Compound; System; Method; Remark; Length of the new O-H bond in the product [Å]
amorphous SiO2 with 4.1 OH per nm²; "etch step (*O)SiF3 + HF(g) + H2O(g) → *OH + H2O(g) + SiF4(g) (HF breaking the last Si-O back bond, with H2O as the proton's relay; once the site has reacted with 1 HF), at a site where one Si atom starts bonded to F at 1.56, F at 1.57, F at 1.57, O at 1.59 Å, 1.45 nm² cell"; r2SCAN+rVV10; "one patch of a glass that a learned potential made; one site of one small amorphous model; the surface is metastable, as it has a lower form"; 0.97